W3Ta4ZrC8 (space group R3m), -2.4% biaxial strain parallel to (0001), zero out-of-plane strain by DFT-PBEsol => density of electronic states g(E) within roughly 0.4 eV on either side of the Fermi level 0.356 states/eV per atom, mean in-plane stress σ∥ (positive = tensile) -20.90 GPa
Zn5HgSe3Te3 (space group P3m1) by DFT-PBEsol => B0 53 GPa